crystal, space group, theory, molecular adsorption energy of CH4 (PBE) [eV], PBE final-state energy E_FS for CH4 dissociation into adjacent fragments [eV]
La2Cu2In(2 0 1) surface, "P4/mbm, no. 127", DFT-PBE, -0.11, 0.35